At the r²SCAN level, Sn3PbCl8 (Cm) shows an average bond length from Pb to its 7 closest atoms of 3.008 angstrom and an average bond length from Sn to its 7 closest atoms of 2.997 angstrom.